Formula; Symmetry; Case; Functional; Electron affinity [eV]
HgCaO2; R-3m; (11-20) facet, film thickness 3.6 Å; r2SCAN; 2.33